Q: What does transition-state theory on rev-vdW-DF2//r2SCAN+rVV10 give for the reaction Mo(PhEt)2 → C16H19Mo* + H* (by C-H scission, on the surface's metal atoms; Mo(PhEt)2 = bis(ethylbenzene)molybdenum) at a full inhibitor layer of acetylacetone (enol) (bound by Hacac → C5H7O2* + ½ H2; 3.4 per nm²), less one molecule per cell, on bare TiN(100) (1.78 nm² cell, gas at 10 Pa) (remark: not checked against measurements; a product has no bond to the surface, and might desorb; assumes that the H is carried off; its electronic state is in doubt; with estimated vibrations)?
A: The common logarithm of the net per-site reaction rate in s⁻¹ at 150 °C, competition from other reactions ignored is -19.7, the common logarithm of the net per-site reaction rate in s⁻¹ at 250 °C, competition from other reactions ignored is -16.3 and the common logarithm of the net per-site reaction rate in s⁻¹ at 350 °C, competition from other reactions ignored is -14.0.